{"compound": "Cu1 Ge1 Li1 S3", "space_group": "P21/m", "method": "r²SCAN+rVV10", "DOS effective mass m*_DOS (holes) [mₑ]": 3.7, "300 K effective density of valence-band states N_V [per cm³]": 1.8e+20, "energy separation ΔE to the next valence band [eV]": 0.13}
{"compound": "Al2 Ba1 P2", "space_group": "P21/c", "method": "r2SCAN", "modulus of elasticity in shear [GPa]": 31.5, "E-modulus [GPa]": 77.9, "transverse contraction ratio": 0.24, "D_calc [g/cm3]": 3.45, "bulk modulus under hydrostatic loading [GPa]": 48.7, "universal anisotropy": 0.70}
{"compound": "CaFe2O4-type BaGd2O4", "method": "r2SCAN", "electron effective mass m_n* (density of states) [mₑ]": 0.80, "N_c at room temperature [per cm³]": 1.8e+19, "energy offset of the next same-spin conduction band [eV]": 0.34, "effective hole mass [mₑ]": 5.7, "DOS effective mass m*_DOS (holes) [mₑ]": 5.8, "300 K effective density of valence-band states N_V [per cm³]": 3.5e+20}
{"compound": "Ag5 Mg6 Ni1", "space_group": "Immm", "method": "r2SCAN", "Ni 3d partial density of states at the Fermi level per eV per Ni atom": 0.65, "Ag 4d partial density of states at the Fermi level per eV per Ag atom": 0.029}
{"compound": "defect stannite ZnGa2Se4", "space_group": "I-42m", "method": "r2SCAN", "energy separation ΔE to the next valence band [eV]": 0.00}
{"compound": "Cr2 Li1 O6 Sb1", "space_group": "R3", "method": "r²SCAN+U", "electron effective mass m_n* (density of states) [mₑ]": 2.8, "N_c at room temperature [per cm³]": 1.2e+20, "energy offset of the next same-spin conduction band [eV]": 0.41, "exchange splitting between the conduction band minima of the two spin channels [eV]": 0.40, "effective hole mass [mₑ]": 7.4, "DOS effective mass m*_DOS (holes) [mₑ]": 13}
{"compound": "C2 N1 Zr6", "space_group": "P-31m", "method": "r2SCAN", "L*": 69, "redness (a*)": 5, "b*": 4, "CIELAB chroma C*": 6}
{"compound": "ZnC2O4·4H2O", "space_group": "P3121", "method": "r²SCAN + spin-orbit coupling", "SOC-induced valence-band spin splitting [meV]": 0.00, "conduction band spin-splitting energy [meV]": 0.00}